Computed values

Q: What does N12 give for the cubic WLuBa₂O₆ (110) surface [Fm-3m] (t_film = 5.9 Å) (remark: doubtful: it includes the strain energy of another functional's geometry)?
A: The surface energy is 1.12 J/m2.